compound & space group & system & method & calculated minimum vertical band gap [eV] \\
\hline
S4Se2W3 & - & isolated sheet & HSE06 & 2.416 \\
tetragonal AsIn4P3 & No. 115 & - & HSE06 & 0.927 \\
tetragonal K2NbO6Ta & No. 123 & - & AM05 & 1.951 \\
tetragonal AsIn2P & No. 115 & uniaxial strain ∥ [001]: -1% & r²SCAN & 0.333 \\